| Compound | Functional | Remark | Harmonic free energy of adsorption at 10 Pa and 200 °C [eV] | Harmonic free energy of adsorption at 10 Pa and 300 °C [eV] | Harmonic free energy of adsorption at 10 Pa and 400 °C [eV] |
|---|---|---|---|---|---|
| atomic zinc adsorbed on rhodium (111) | optB88-vdW//rev-vdW-DF2 | the same calculation in rev-vdW-DF2 missed its lab check on binding energies | -0.68 | -0.48 | -0.28 |